- sphalerite zinc(II) selenide: PBE calculated band-gap energy 1.14 eV; vs experiment: band gap = 2.8 eV (bulk)